Calculated properties

When a Mg_Bi center in tetragonal BiPd6Zn in P4/mmm (sublattice concentration 1/4) is calculated with r2SCAN+SOC, the density of states within about 0.4 eV of the Fermi energy is 0.720 states/eV per atom.
We ran r2SCAN on a Re_Cu center in tetragonal BaCu2O2 in I41/amd (sublattice concentration 1/12) (remark: doubtful) and found that its substitution energy E_sub is 2.98 eV.
We ran r2SCAN on cubic N4VZr3 in Pm-3m (remark: not the ground state) and found that its density of states within about 0.4 eV of the Fermi energy is 0.301 states/eV per atom, its spin polarization around the Fermi energy is 20.48 %, its largest local magnetic moment (spin contribution) is 2.221 Bohr magnetons and its mixing energy relative to ZrN and VN in the Fm-3m structure is -14.69 meV atom⁻¹.
We ran HISS on orthorhombic Cd4Mg3O8Zn in Pmm2 and found that its calculated largest gap near E_F is 2.936 eV and its calculated E_gap (HOMO-LUMO) is 2.936 eV.
We ran r2SCAN on monoclinic Ba2BrFN2Sr2 in P2/m (remark: doubtful) and found that its electron band mass is 0.61 mₑ.
We ran HSE06 on orthorhombic NbTaW3 in Fmm2 and found that its calculated band gap is 0.00 eV.
We ran PBEsol+DMFT on monoclinic Cr2Hf2N6NbTa in C2 and found that its largest paramagnetic-state d-shell local moment at long times is 2.027 Bohr magnetons and its largest instantaneous d-shell magnetic moment is 2.550 Bohr magnetons.
When trigonal AlMn2O6(10-10) in P-31m (slab thickness = 16.3 Å) is calculated with PBEsol, the density of states within about 0.2 eV of the Fermi energy is 0.401 states/eV per atom, the spin polarization around the Fermi energy is 98.31 % and the largest local magnetic moment (spin contribution) is 2.268 Bohr magnetons.
When a H_i⁰ center in hexagonal Mo2Se2Te4W in P-6m2 (vs. pure elements, 36 atoms/cell) is calculated with OFR2 (remark: doubtful: it includes the strain energy of another functional's geometry), the ΔE_f is 0.55 eV.
When monoclinic CdMg2S4Zn in Cm is calculated with PBEsol, the harmonic average of the effective mass of holes over crystal directions is 0.569 mₑ and the mixing energy relative to MgCdS2 and MgZnS2 in the Cm structure is 1.668 meV atom⁻¹.
When chalcopyrite AgAlSe2 in I-42d is calculated with r2SCAN+rVV10, the calculated largest gap near E_F is 1.773 eV and the calculated E_gap (HOMO-LUMO) is 1.773 eV. Measurements on it find a band gap of 2.55 eV (chalcopyrite).
We ran HSE06 on tetragonal MnNi4Pt4 in I4/mmm and found that its calculated band gap is 0.00 eV.
When hexagonal Ga3In2NiY3(10-10) in P-62m (slab thickness = 18.4 Å) is calculated with BEEF-vdW, the density of states within about 0.2 eV of the Fermi energy is 0.514 states/eV per atom.
We ran PBEsol on the (11-20) surface of Au3Zn in P-6m2 (5.8 Å film) and found that its WF is 4.88 eV.
When the (110) surface of TaNb4CN4 in I4mm (8.8 Å film) is calculated with PBEsol, the WF is 3.35 eV.
We ran r2SCAN on HfZr2NbN4 in R3m and found that its density of states within about 0.2 eV of the Fermi energy is 0.354 states/eV per atom.
When tetragonal Na4Se4Sn in P-421c is calculated with rVV10, the calculated direct band gap is 1.348 eV.
We ran LDA on monoclinic AgGaHg2S3Se in Cm (remark: doubtful: it includes the strain energy of another functional's geometry) and found that its formation energy from the elements is -0.38 eV per atom.
When a V_N⁰ center (next to 3 Ge and 1 Si) in rhombohedral Ge4N8SiZr in R3m (vs. pure elements, 28 atoms/cell) is calculated with r2SCAN, the ΔE_f is 3.45 eV.
When monoclinic N2OZr2(110) in C2/m (slab thickness = 11.7 Å) is calculated with HSE06, the valence band maximum below the vacuum level is 5.50 eV.
When P substituting for Se (next to 3 Cu and 1 Ta) in Cu6TaNbSe8 in I-4m2 (1 in 16) is calculated with r2SCAN, the lattice parameter a is 7.999 Å, the unit cell dimension c is 11.32 Å, the average distance from the dopant site to its 4 nearest neighbors is 2.314 Å and the change in average atomic volume is -0.396 %.
When CoPd in R-3m is calculated with HSE06, the calculated band gap is 0.00 eV. Measurements on Pd0.5Co0.5 (alloy) find a band gap of 0 eV (metallic, no gap).
We ran PBEsol on Ra2LuSbO6 in Fm-3m and found that its lattice parameter a is 8.419 Å.
When monoclinic OSi10Sr10 in C2/m is calculated with rMS-RPBEl, the density of states within about 0.4 eV of the Fermi energy is 0.282 states/eV per atom.
When orthorhombic STi3(010) in Cmcm (slab thickness = 9.2 Å) is calculated with HSE12 (remark: doubtful: it includes the strain energy of another functional's geometry), the surface energy γ is 2.34 J/m^2.
When tetragonal Al2GaMn in I4/mmm is calculated with PBEsol, the cell volume per atom is 13.8 Å3/atom.
When rhombohedral F6MnSr in R-3m is calculated with RS-DDH, the calculated band gap is 6.78 eV.
When hexagonal Ca5Se6Sr in P-62m is calculated with HSE06, the calculated band gap is 2.59 eV.
When a neutral In-on-P antisite (site 1 of 4) in InAl3P4 in R3m (32-atom cell) is calculated with mTASK, the calculated largest gap near E_F is 0.282 eV and the calculated E_gap (HOMO-LUMO) is 0.000 eV.
We ran r2SCAN+D3(BJ) on tetragonal AuGaMg6 in I4/mmm and found that its formation energy from the elements is -0.19 eV per atom.
We ran PBEsol on hexagonal Ru3V(0001) in P63/mmc (slab thickness = 6.3 Å) and found that its WF is 4.80 eV.
We ran HSE06 on a Pb_V center in cubic HfO7V2 in Pa-3 (sublattice concentration 1/8) and found that its calculated largest gap near E_F is 3.695 eV, its calculated E_gap (HOMO-LUMO) is 0.000 eV, its net spin magnetisation per cell is 1 Bohr magnetons and its largest local magnetic moment (spin contribution) is 0.153 Bohr magnetons.